First-principles data

Au3AlSbAs (space group P21/m, No. 11) was studied in HSE06 hybrid DFT, where its calculated band gap Eg equals 0.00 eV.

Lu2Si2O7 (space group C2/m) was studied in WC, where its CBM effective mass equals 0.47 m_e.

Within MACE-MPA-0 (machine-learned potential), Ni4Rh5Zn (space group P4/mmm, No. 123) is found to have an average volume per atom of 13.0 Å3/atom.

Within PBEsol+DMFT, Fe2Pt5Ni3 (space group C2/m, No. 12) (-1% uniaxial strain along [010]) is found to have a largest persistent d-electron local moment in the paramagnet of 2.647 μB and a largest unscreened (instantaneous) d-shell local moment of 2.850 μB.